Simulation summary

compound & system & method & remark & film energy relative to the wurtzite-type film [meV per formula unit] \\
\hline
Ga-substituted Al0.75Sc0.25N in the layered hexagonal phase, kept flat, with Ga at 8.33% cation-site occupancy & clamped to the wurtzite phase's (0001) plane at -3% biaxial strain, one quasi-random Al32Sc12Ga4N48 cell & r2SCAN+rVV10 & not checked against measurements & 553.7 \\